Compound; Space group; System; Theory; Remark; Highest optical phonon frequency at Γ [cm⁻¹]
V4NiPd; Cmmm, #65; under biaxial strain of -1.5% in the (001) plane; r²SCAN; without LO-TO splitting; 321